Rb3BAs2 (C2/c), shear strain of +1.8% between the [001] and [010] directions / PBEsol+D3 / theoretical energy band gap 1.28 eV
ScRbSe2 (P-3m1), in the KScSe2 lattice / QSGW / theoretical energy band gap 3.27 eV